Simulation summary

tetragonal Fe2Pt5Ni3 intermetallic [P4/mmm, no. 123] / EAM (force field) / bulk modulus 212 GPa